Computed values

| Formula | System | Theory | Remark | Result |
|---|---|---|---|---|
| slab model of the orthorhombic Pca21 ZrO2 (001) surface (free-standing, 6 cation layers) | polar axis ∥ c, H2O coverage of 2 per 27 Å² cell on each face, face signs from as-cut P | one-shot HSE06 on r²SCAN+rVV10 orbitals and geometries | the same calculation in r2SCAN+rVV10 missed its lab check; the film left that phase as it relaxed, and what it became depends on the search; rough, as the bare film leaves this phase | E_ads per H2O on the clean slab (negative if exothermic) -1.196 eV |
| slab model of the orthorhombic Pca21 Hf0.5Zr0.5O2 (100) surface (free-standing, 6 cation layers) | P_s along c, interleaved Hf and Zr atomic layers, double-sided NH3 adsorption, 1 per side per 26 Å² cell | r²SCAN+rVV10 | not checked against measurements; the bare film is only metastable | E_ads per NH3 on the clean slab (negative if exothermic) -1.356 eV |